Crystal  Symmetry  Theory  Remark  Formation energy [eV per atom]
W3Ta  R-3m  DFT-LDA  doubtful: it includes the strain energy of another functional's geometry  -0.09
Al4N3P  Cm  GGA-PBEsol  -  -0.97
Sc2Ba2O5  P4/mmm, no. 123  HSE06 hybrid DFT  -  -3.28
HfZnAl2  I4/mmm  r2SCAN meta-GGA  -  -0.25